Simulation summary

Formula; Symmetry; Case; Theory; E_form [eV/atom]
InN₂Sc; Pmm2; 3/3 SL; SevenNet-0 (machine-learned potential); -0.8
AlCdFe₆; P4̄m2; 2/2 SL; GGA-PBEsol; 0.1